optB88-vdW//r²SCAN+rVV10 run on amorphous Al₂O₃ surface with an OH density of 7.2 nm⁻², reaction O-H* + Hf(NMe2)4 → O-Hf(NMe2)3* + HNMe2 (Hf(NMe2)4 = tetrakis(dimethylamido)hafnium) at a full inhibitor layer of aniline (bound by aniline + OH* → C6H6N* + H2O; 4.5 per nm²), less one molecule per cell,, 1.11 nm² cell (remark: not checked against measurements; from a constrained structure, not a true saddle; one patch of a glass that a learned potential made; the slab has a lower form) finished: transition-state energy (relative to the separated reactants) = 3.65 eV, activation barrier (from the adsorbed state) = 4.65 eV
ωB97M-V//ωB97X-D3(BJ) run on gaseous Hf(EtCp)(NMe2), name: (dimethylamido)(ethylcyclopentadienyl)hafnium (remark: spin-contaminated) finished: electronic energy of the triplet relative to the singlet = 0.31 eV
DFT-r2SCAN run on Pbca-phase ZrO₂:Al (Al on 6.25% of cation sites) with compensating vacancies on 1.56% and further uncompensated vacancies on 1.56% of O sites, stress-free, one quasi-random Zr30Al2O62 cell (remark: not checked against measurements) finished: energy relative to the polar Pca21 phase = 21.9 meV per formula unit
RPBE + harmonic transition-state theory on rescaled r²SCAN geometries and vibrations run on hexagonal N1 Ta1 in P6̄m2, hexagonal, Fᵢ diffusion, in the slowest direction, within the (001) plane (remark: not checked against measurements; a lower path may have been missed) finished: log10 of the diffusivity in m²/s (100 °C) = -64.0, log10 of the diffusivity in m²/s (400 °C) = -38.1, log10 of the diffusivity in m²/s (800 °C) = -26.1, activation energy of diffusion (Arrhenius slope at 400 °C) = 4.30 eV, log10 of the diffusion prefactor D0 in m²/s (400 °C) = -6.0
r²SCAN+rVV10 run on H-covered 4H-SiC(0001) with bilayer steps, apart from the reacting sites, reaction SiCl4(g) → SiCl3* + Cl* (dissociative adsorption) at two neighbouring atoms of a step's edge (bare C and bare C), 2.62 nm² cell (remark: not checked against measurements) finished: adsorption energy before reaction (negative if bound) = -0.35 eV, reaction energy (from the separated reactants to the product) = -1.05 eV
scalar-relativistic LDA run on zinc–strontium neutral-atom pair in isolation, lowest electronic state found, classical scattering by the repulsive part of the potential, by centre-of-mass energy (remark: not checked against measurements) finished: momentum-transfer cross section (at 100 eV) = 4.05 Å², momentum-transfer cross section (at 300 eV) = 2.47 Å², momentum-transfer cross section (at 1000 eV) = 1.38 Å², momentum-transfer cross section (at 3000 eV) = 0.728 Å²
harmonic transition-state theory on RPBE//rev-vdW-DF2 run on reaction Al(EtCp)(CH3)* → Al(CH3)* + (EtCp)* on Al/Ir-terminated IrAl(110) finished: log10 of the forward rate constant in s⁻¹ (200 °C) = 9.8, log10 of the forward rate constant in s⁻¹ (300 °C) = 10.4, log10 of the forward rate constant in s⁻¹ (400 °C) = 10.8, log10 of the backward rate constant in s⁻¹ (300 °C, per site at unit coverages) = 7.7
HSE06-D3(BJ)//r²SCAN+rVV10 run on wz-CoO(0001) with 5.7 bridging OH nm⁻², as a model of the native oxide on cobalt, reaction O-H* + HfCl4 → O-HfCl3* + HCl at a full inhibitor layer of butanethiol (bound by BuSH + OH* → C4H9S* + H2O; 5.7 per nm²), less one molecule per cell,, 1.40 nm² cell (remark: not checked against measurements; from a constrained structure, not a true saddle; the top may be a constrained point on the way into the layer) finished: transition-state energy (relative to the separated reactants) = 0.07 eV, shift of the transition-state energy by the inhibitor (inhibited less uninhibited surface, each at its best site) = 2.77 eV
r²SCAN+rVV10 run on hydroxylated wurtzite ZnO(0001) (5.6 bridging OH per nm²) with adsorbed ZrCl₄, coverage 0.92 per nm², intact (remark: the slab has an unscreened polarization field; a bond of the surface opens) finished: net Bader charge on the adsorbate = -0.29 e, vacuum level shift on adsorption = 1.92 eV
LC-ωPBE-D3(BJ)/SMD//B3LYP-D4 with no outer waters run on aqueous conversion of [Ta(C10H12N2O8)(OH)(H2O)] (square antiprismatic, singlet, ligand bound by 2 amine N and 4 carboxyl O) to [Ta(C10H12N2O8)(OH)] (pentagonal bipyramidal, singlet, ligand bound by 2 amine N and 4 carboxyl O), balanced by liquid water; ligand, in any protonation state: ethylenediaminetetraacetate (remark: not checked against measurements) finished: standard Gibbs energy change at 25 °C = -16.6 kJ/mol
harmonic transition-state theory on RPBE//rev-vdW-DF2 run on CHCHC(CHC)CHC* dissociation to CCHC(CHC)CHC* + H* at the (0001) surface of cobalt finished: log10 of the forward rate constant in s⁻¹ (200 °C) = 7.7, log10 of the forward rate constant in s⁻¹ (300 °C) = 8.7, log10 of the forward rate constant in s⁻¹ (400 °C) = 9.4, log10 of the backward rate constant in s⁻¹ (300 °C, per site at unit coverages) = 8.8
HSE06 on r²SCAN geometries run on non-crystalline In–Ga–Zn oxide with [In]:[Ga]:[Zn] = 4:2:3, Ga atom (bonded to 4 O; 3.86 Å from the defect) at an O vacancy (charge +2; the missing O was bonded to 3 In; nearest metals In at 2.3 Å, In at 2.4 Å, In at 2.7 Å, Ga at 3.0 Å and Zn at 3.1 Å) (remark: such values missed their lab check; a learned potential made the glass; includes a lasting rearrangement of the glass) finished: quadrupole coupling C_Q of ⁷¹Ga = 32.6 MHz
rev-vdW-DF2 run on subsurface interstitial H under the Al-terminated RuAl(100) surface, the most weakly bound atom of an adsorbed layer of 9.8 H atoms/nm² (7 per cell), with the others left on the surface, most stable site up to 2.15 Å deep (remark: this method missed its lab check on pure metals) finished: energy relative to H on the surface = 0.80 eV
r²SCAN-D4//ωB97X-D3(BJ) run on dipolar dissociation (DD) channel e⁻ + CHF₂I → I⁻ + [CHF₂]⁺ + e⁻ (gas phase) (remark: not checked against measurements) finished: thermochemical threshold energy at 0 K = 7.97 eV
transition-state theory on rev-vdW-DF2//r²SCAN+rVV10 run on TiN (100), bare, bis(ethylcyclopentadienyl)ruthenium adsorbed on a full inhibitor layer of butylamine (bound by BuNH2 → C4H10N* + ½ H2; 5.6 per nm²), less one molecule per cell,, 1.78 nm² cell (remark: not checked against measurements; with estimated vibrations) finished: Arrhenius activation energy of molecular desorption (250 °C) = 0.67 eV, log10 of the rate constant of molecular desorption in s⁻¹ (150 °C) = 10.3, log10 of the rate constant of molecular desorption in s⁻¹ (250 °C) = 11.8, log10 of the rate constant of molecular desorption in s⁻¹ (350 °C) = 12.8
LAK ΔSCF on r²SCAN geometries run on amorphous Ga-Zn oxide (Ga:Zn = 5:1), O atom (neighbours Ga at 1.80 Å (which has 4 O), Ga at 1.82 Å (5 O), Ga at 2.26 Å (5 O); 2.73 Å from the defect) at interstitial H (charge -1; as H on metal; nearest metals Ga at 1.7 Å, Ga at 2.0 Å, Ga at 2.2 Å, Ga at 2.7 Å and Ga at 2.9 Å) (remark: not checked against measurements; a learned potential made the glass; usually not the lowest form at this charge; without the cell's charged background, about 0.2 eV higher per unit of positive charge) finished: core-level O 1s binding-energy shift (relative to its element's mean in the defect-free film) = -0.52 eV